First-principles data

| crystal | case | method | remark | substitutional C energy relative to the most stable C site there [eV] | energy difference between interstitial C and the most stable state of C there [eV] |
|---|---|---|---|---|---|
| C migration along the Σ9 (114)[1$\bar{1}$0] symmetrical tilt grain boundary in fcc Rh | - | PBEsol | the same calculation in r2SCAN missed its lab check | 1.40 | 0.00 |
| C diffusion along the coincidence interface of Ir(111) with two sheets of graphene | 13:16 surface unit cell match, twist angle 13.9°, graphene strain -0.5% and -0.5% | RPBE+D4 | the same calculation in r2SCAN missed its lab check; an idealized interface | 2.63 | 0.00 |
| C diffusion along the coincidence interface of Ru(0001) with β-Si3N4(0001) | domain-matched at 25:3 surface unit cells, 30° twist, Si$_{3}$N$_{4}$ carrying strains of 2.6% and 2.6% | RPBE | the same calculation in r2SCAN missed its lab check; an idealized interface | 1.35 | 0.00 |
| carbon diffusion in the Mo lattice | - | RPBE | the same calculation in r2SCAN missed its lab check | 1.24 | 0.00 |